Simulation summary

Formula, Space group, Functional, Result
monoclinic InZrSe2, C2/m, r²SCAN+rVV10, average In Bader charge 0.38 e; average Zr Bader charge 1.89 e; average Se Bader charge -1.14 e
trigonal HgAsO3, P-31m, DFT-r2SCAN, average Hg Bader charge 0.68 e; average As Bader charge 2.87 e; average O Bader charge -1.18 e
rhombohedral Ag3Bi3SnSe8, R-3m, r²SCAN+rVV10, average Ag Bader charge 0.41 e; average Bi Bader charge 1.10 e; average Sn Bader charge 1.35 e; average Se Bader charge -0.73 e
Sc8As3PTe4, R-3m, DFT-r2SCAN, average Sc Bader charge 1.62 e; average As Bader charge -1.88 e; average P Bader charge -2.01 e; average Te Bader charge -1.32 e
tetragonal Ti3Fe2, P4/mmm, DFT-r2SCAN, average Ti Bader charge 0.92 e; average Fe Bader charge -1.38 e
K3Ti2Br9, P21, r²SCAN+U+rVV10, average K Bader charge 0.87 e; average Ti Bader charge 1.78 e; average Br Bader charge -0.69 e
monoclinic AcPdScTe3, P21/m, r²SCAN+rVV10, average Pd Bader charge -0.40 e; average Sc Bader charge 1.66 e; average Ac Bader charge 1.83 e; average Te Bader charge -1.03 e
tetragonal MoRh6Pt, P4/mmm, DFT-r2SCAN, average Mo Bader charge 1.07 e; average Rh Bader charge -0.12 e; average Pt Bader charge -0.35 e
Au2TiAl, Fm-3m, DFT-r2SCAN, average Au Bader charge -1.58 e; average Ti Bader charge 1.53 e; average Al Bader charge 1.64 e
Li4Sr3Sb4, Immm, r²SCAN+rVV10, average Li Bader charge 0.86 e; average Sr Bader charge 1.38 e; average Sb Bader charge -1.89 e
monoclinic Cu6Zn5Ge, P2/m, DFT-r2SCAN, average Cu Bader charge -0.12 e; average Zn Bader charge 0.18 e; average Ge Bader charge -0.21 e
hexagonal CrZn15, P-6m2, DFT-r2SCAN, average Cr Bader charge 0.54 e; average Zn Bader charge -0.04 e
orthorhombic Cr3P2, Pnma, DFT-r2SCAN, average Cr Bader charge 0.88 e; average P Bader charge -1.31 e
tetragonal La2Ni3ZnSi4, P-4m2, DFT-r2SCAN, average La Bader charge 1.51 e; average Ni Bader charge -0.65 e; average Zn Bader charge -0.01 e; average Si Bader charge -0.26 e
cubic La6Mg22Al, Fm-3m, DFT-r2SCAN, average La Bader charge 0.88 e; average Mg Bader charge -0.07 e; average Al Bader charge -2.75 e
triclinic C15H13Br2MnN3, P-1, r²SCAN+rVV10, average N Bader charge -1.25 e; average H Bader charge 0.16 e; average Mn Bader charge 1.39 e; average C Bader charge 0.12 e; average Br Bader charge -0.72 e
hexagonal Ti4AuInN2, P-6m2, DFT-r2SCAN, average Ti Bader charge 1.49 e; average Au Bader charge -1.22 e; average In Bader charge -0.86 e; average N Bader charge -1.94 e
cubic ZrIrPdZn, F-43m, DFT-r2SCAN, average Zr Bader charge 1.78 e; average Ir Bader charge -1.43 e; average Pd Bader charge -0.70 e; average Zn Bader charge 0.35 e
C24H31BN9Tl, R3m, r²SCAN+rVV10, average Tl Bader charge 0.77 e; average B Bader charge 2.20 e; average C Bader charge 0.26 e; average N Bader charge -1.05 e; average H Bader charge 0.01 e
hexagonal SrCuSb, P-6m2, r²SCAN+rVV10, average Sr Bader charge 1.42 e; average Cu Bader charge -0.32 e; average Sb Bader charge -1.09 e
tetragonal UBiSb, P4/nmm, r²SCAN+rVV10, average U Bader charge 1.47 e; average Bi Bader charge -0.37 e; average Sb Bader charge -1.10 e
orthorhombic NiIr5, Pmmn, DFT-r2SCAN, average Ni Bader charge 0.34 e; average Ir Bader charge -0.07 e
Hf2MoNi, P4/mmm, DFT-r2SCAN, average Hf Bader charge 1.21 e; average Mo Bader charge -1.14 e; average Ni Bader charge -1.27 e
hexagonal Ta2V3Pt, P63/mmc, DFT-r2SCAN, average Ta Bader charge 0.68 e; average V Bader charge 0.29 e; average Pt Bader charge -2.25 e
orthorhombic NbRhTe4, Pmn21, r²SCAN+rVV10, average Rh Bader charge -0.29 e; average Nb Bader charge 1.30 e; average Te Bader charge -0.25 e
tetragonal YCu4, I4/mmm, DFT-r2SCAN, average Y Bader charge 1.70 e; average Cu Bader charge -0.42 e
rhombohedral C18H48Ge5, R3, r²SCAN+rVV10, average Ge Bader charge 0.90 e; average C Bader charge -0.27 e; average H Bader charge 0.01 e
CuAu, Imma, DFT-r2SCAN, average Cu Bader charge 0.35 e; average Au Bader charge -0.35 e
tetragonal TiV2Al4, I4/mmm, DFT-r2SCAN, average Ti Bader charge 1.19 e; average V Bader charge 0.21 e; average Al Bader charge -0.40 e
tetragonal YFe2B2, I4/mmm, DFT-r2SCAN, average Y Bader charge 1.75 e; average Fe Bader charge 0.14 e; average B Bader charge -1.01 e
triclinic K2CuCr2O8·2H2O, P-1, r²SCAN+U, average K Bader charge 0.88 e; average Cu Bader charge 1.35 e; average Cr Bader charge 2.19 e; average O Bader charge -1.01 e; average H Bader charge 0.64 e
orthorhombic Sr3Ag2Sb3, Cmcm, r²SCAN+rVV10, average Sr Bader charge 1.39 e; average Ag Bader charge -0.40 e; average Sb Bader charge -1.12 e